Zr4Ni5Ag3Sn4 [P-43m] by PBEsol (remark: without LO-TO splitting) -> highest Γ-point phonon frequency 219 cm⁻¹
CuFeNi4 [Pmmm] by MACE-MPA-0 (machine-learned potential) (remark: without LO-TO splitting) -> highest Γ-point phonon frequency 251 cm⁻¹